Calculated properties

r2SCAN+rVV10 gives a (211)-oriented surface of ZrPtCu4 in F-43m, cubic a surface energy of 2.36 J/m2.
r2SCAN predicts that the (010) surface of Rh16TaW7O48 in Fmmm has a surface energy of 1.31 J/m2.
r2SCAN gives a (210)-oriented surface of Sr6HfO8 in Fm-3m, cubic a surface energy of 1.06 J/m2.
r2SCAN+rVV10 predicts that a (11-2)-oriented surface of Cd2InBi5 in Cm, monoclinic has a surface energy of 0.46 J/m2.
r2SCAN+rVV10 gives the (011) surface of RuIn32As7P24 in P1 a surface energy of 0.78 J/m2.
r2SCAN+U gives a (010)-oriented surface of BaMn2Fe4O11 in Cc, monoclinic a surface energy of 1.56 J/m2.
r2SCAN predicts that the (113) surface of VNi6Ge in P4/mmm (no spin) has a surface energy of 2.06 J/m2.
r2SCAN gives a (100)-oriented surface of rock-salt ZrC a surface energy of 1.71 J/m2. Experimentally, ZrC (Fm-3m) has a mean surface energy of 0.9 J/m².
r2SCAN gives the (0001) surface of LaPdSn in P63/mmc (remark: perhaps lowered by a distortion) a surface energy of 0.91 J/m2.
PBEsol predicts that a (011)-oriented surface of HfZnAl in Imma, orthorhombic has a surface energy of 1.85 J/m2.
r2SCAN+rVV10 gives a (10-14)-oriented surface of ordered PbSe0.5S0.5 in R-3m, rhombohedral a surface energy of 0.38 J/m2.
r2SCAN gives a (010)-oriented surface of olivine-type NaSmGeO4 (remark: may be polar) a surface energy of 1.28 J/m2.
r2SCAN predicts that the (001) surface of Zn16Si7CO32 in Cm has a surface energy of 0.95 J/m2.
r2SCAN predicts that a (311)-oriented surface of Lu2MnS4 in Fd-3m, cubic has a surface energy of 0.83 J/m2.
r2SCAN+rVV10 gives a (100)-oriented surface of O'-form P2O5 a surface energy of 0.38 J/m2.
r2SCAN+rVV10 predicts that a (110)-oriented surface of beta-CdIn2Se4 in I-4, tetragonal (remark: may be polar) has a surface energy of 0.67 J/m2.